Simulation summary

We ran SG4 on ordered Mg$_{0.5}$Hg$_{0.5}$Te (space group P3m1, #156) (at 1 GPa) and found that its theoretical energy gap is 0.37 eV.

We ran HISS on LaRh$_2$Zn$_3$ (space group P6/mmm, #191) (uniaxial strain ∥ [1$\bar{1}$00]: +1%) and found that its theoretical energy gap is 0.00 eV.

When Ge3Si11 (space group R3m) (+1.6% uniaxial strain along [1-100]) is calculated with GFN1-xTB (tight binding), the theoretical energy gap is 0.34 eV.

Measurements on TaGe2 (C40, P6222) at ambient pressure find a band gap of 0 eV (a metal, no gap). We ran HSE12s on CrSi2-type TaGe$_2$ (at 5 GPa) and found that its theoretical energy gap is 0.00 eV.

We ran r2SCAN+rVV10 on TiZrGe (space group P4/nmm, #129) (in the TiVGe lattice) and found that its theoretical energy gap is 0.00 eV.

We ran AM05 on Ba2SrPbTe4 (space group P2/m) and found that its theoretical energy gap is 1.91 eV.

When MgSnBi₂ (space group I4̄2d, tetragonal) (using the MgSnSb₂ cell parameters) is calculated with r2SCAN+D3(BJ), the theoretical energy gap is 0.00 eV.

We ran LDA on LaCuAl5 (space group P4/mmm) and found that its theoretical energy gap is 0.00 eV.

When Pb$_2$MnTeO$_6$ (space group Fm$\bar{3}$m, #225) is calculated with HSE12 (remark: not the ground state), the theoretical energy gap is 3.06 eV.

We ran GAM on HfCl$_2$Br$_2$ (space group P2/c, #13) and found that its theoretical energy gap is 3.40 eV.

In experiments on unstrained BP (F-43m), the band gap is 2.1 eV (indirect). We ran GFN1-xTB (tight binding) on c-BP (uniaxial strain ∥ [110]: -2%) and found that its theoretical energy gap is 1.89 eV.

When Mo$_2$P$_3$ (space group P$\bar{6}$m2, #187) ((0001)-plane biaxial strain: +0.75%) is calculated with HSE06, the theoretical energy gap is 0.00 eV.

We ran r2SCAN+rVV10 on Ca$_2$SCl$_2$ (space group P$\bar{3}$m1, #164) and found that its theoretical energy gap is 4.07 eV.

We ran HSE06 on Mg2AuN (space group R3m) and found that its theoretical energy gap is 0.00 eV.

As measured, PbI2 (phase not stated) has a band gap of 2.5 eV (bulk). When 6H-PbI2 (space group P3m1) is calculated with GW (G0W0 from PBEsol), the theoretical energy gap is 3.10 eV.

When unstrained K2CdSnS4 (monoclinic) is measured, the band gap is 2.2 eV. We ran SCAN0 on K2CdSnS4 (space group I-42m) (+1% biaxial strain in the (110) plane) and found that its theoretical energy gap is 4.15 eV.

When CuC$_4$N$_2$H$_4$Cl$_2$ (space group C2/m, #12) (at 6 GPa) is calculated with r2SCANh, the theoretical energy gap is 2.08 eV.

When MgAgVO$_4$ (space group I$\bar{4}$, #82) is calculated with mBJ, the theoretical energy gap is 2.53 eV.

We ran PBE0 on MgCdHg2Te4 (space group I-42m) and found that its theoretical energy gap is 1.61 eV.

When SiC (P63mc) is measured, the band gap is 3.2 eV (2H). We ran TASK on 2H-SiC (space group P6$_3$mc, #186) and found that its theoretical energy gap is 3.04 eV.

We ran HSE06 on VHfCN (space group P4/nmm) and found that its theoretical energy gap is 0.00 eV.

We ran HSE06 on InAl3PAs3 (space group Pmm2) and found that its theoretical energy gap is 1.95 eV.

When IrMnTe4 (space group P2/m) is calculated with HSE06, the theoretical energy gap is 0.00 eV.

When Mo$_4$WRu (space group P4/mmm, #123) is calculated with PBEsol, the theoretical energy gap is 0.00 eV.